DFT results

(101) surface of α-cristobalite SiO₂ with a single-silanol density of 4.9 nm⁻², C atom (in C8H23HfN4; bonded to 3 H and N; C-N 1.47 Å; one of 2 alike) of the adsorbed product of the step O-Hf(NEtMe)3* + Me2NNH2 → O-Hf(NEtMe)2(NHNMe2)* + HNEtMe (earlier: Hf(NEtMe)4 binds at O-H and loses NEtMe as HNEtMe), coverage 0.61 × 10¹⁴ cm⁻²
functional: r²SCAN ΔSCF on r²SCAN+rVV10 geometries
remark: not checked against measurements; the product may have lower forms
core-level C 1s binding-energy shift (relative to C bonded to 3 H and N in gaseous Me2NNH2, a mean over 2 such atoms): -0.15 eV
initial-state part of the C 1s shift (relative to C bonded to 3 H and N in gaseous Me2NNH2, a mean over 2 such atoms): 0.77 eV
final-state (screening) part of the C 1s shift (relative to C bonded to 3 H and N in gaseous Me2NNH2, a mean over 2 such atoms): -0.92 eV

hydroxylated m-HfO₂(1̄11) slab with 2.3 singly coordinated and 2.3 bridge-bonded OH groups per nm² of surface, C atom (in C8H19N2OW; bonded to N and 3 C; one of 2 alike) of the adsorbed product of the step O-W(NtBu)2(NMe2)* + H2O → O-W(NtBu)2(OH)* + HNMe2 (earlier: W(NtBu)2(NMe2)2 binds at O-H and loses NMe2 as HNMe2), coverage 0.76 × 10¹⁴ cm⁻²
functional: r²SCAN ΔSCF on r²SCAN+rVV10 geometries
remark: not checked against measurements; the product may have lower forms
core-level C 1s binding-energy shift (relative to C bonded to N and 3 C in gaseous W(NtBu)2(NMe2)2): -0.03 eV
initial-state part of the C 1s shift (relative to C bonded to N and 3 C in gaseous W(NtBu)2(NMe2)2): 0.88 eV
final-state (screening) part of the C 1s shift (relative to C bonded to N and 3 C in gaseous W(NtBu)2(NMe2)2): -0.91 eV